Computed values

r2SCAN+rVV10 predicts that Pd7Ni (Fm-3m, cubic) has an atomic volume of 14.3 Å³/atom.